Computed values

Mg5Al9 in R-3m, Pb_Al defect (site 1 of 3), on 1 of 36 sublattice sites; SG4; ΔE_sub 0.5 eV